{"compound": "Cu", "space_group": "Fm-3m", "system": "Al-Si pair (Al on Cu's site and Si on Cu's site), 108-site supercell, 2.70 Å apart, on lattice sites 2.53 Å apart, sharing 4 host neighbours", "method": "r2SCAN", "change in relaxation volume upon pair formation [Å³]": 0.2, "greatest distance moved by a host atom [Å]": 0.05, "Bader charge on Al [e]": 1.78, "closest Al-Cu contact [Å]": 2.50, "off-center displacement of Al [Å]": 0.08, "Bader charge on Si [e]": -0.05}
{"compound": "polar orthorhombic (Pca21) HfO2 with La on 6.25% of the cation sites and Nb on 6.25% of the cation sites", "system": "(001) film, equibiaxial strain -2%, one SQS realization, cell contents Hf28La2Nb2O64", "method": "r2SCAN", "remark": "not checked against measurements", "unit-cell dimension a [Å]": 5.171, "b-axis lattice constant [Å]": 4.969, "unit-cell parameter c [Å]": 5.166}
{"compound": "elemental silicon", "system": "O in an interstitial position adjacent to Al on a lattice site, charge +1, C2v symmetry, local vibrational mode: the highest of 3, shared by the defect's O and Al", "method": "HSE06 at r²SCAN's lattice", "vibrational wavenumber in the harmonic approximation using a cell with 64 sites and a single k point [1/cm]": 657}
{"compound": "reaction Ru(dmbd)(CO)3* + O* → Ru(CO)3* + CH3C(CH2)C(CH2)(CH3)O* on Ru(0001) precovered with 7.5 O per nm²", "system": "1.59 nm² cell, dmbd: 2,3-dimethylbutadiene", "method": "RPBE//rev-vdW-DF2", "remark": "an adsorbed state may be short-lived; the barrier may be too high, as the path starts above the reactants' lowest state; only an estimate, as no saddle converged", "reaction barrier referenced to the separately adsorbed reactants [eV]": 2.61}